First-principles data

free-standing (111) slab of polar orthorhombic (Pca21) ZrO<sub>2</sub> with 5 cation layers, polar axis [001], H<sub>2</sub>O-covered surfaces (4 H<sub>2</sub>O/46 Å² each)
functional: PBEsol on r²SCAN+rVV10 geometries
remark: not checked against measurements
relative energy of the parent bulk polymorph, referenced to bulk monoclinic P21/c: 52.3 meV per cation

free-standing (011) slab of polar orthorhombic (Pca21) HfO<sub>2</sub> with 5 cation layers, bulk polarization along c, pristine surfaces
functional: LDA on r²SCAN+rVV10 geometries
remark: not checked against measurements
relative energy of the parent bulk polymorph, referenced to bulk monoclinic P21/c: 48.6 meV per cation
vacuum level step across the film (positive-polarization side minus negative-polarization side): -1.40 eV

a free-standing (101) film of 4 cation layers cut from polar orthorhombic (Pca21) Hf0.5Zr0.5O2, polar axis c, Hf and Zr in alternate planes, 1×2 cell, with 1 × (O²⁻ added on the positive face and O²⁻ taken off on the negative face) per 74 Å² cell
functional: HSE06 on r²SCAN+rVV10 geometries
remark: not checked against measurements
relative energy of the parent bulk polymorph, referenced to bulk monoclinic P21/c: 66.5 meV per cation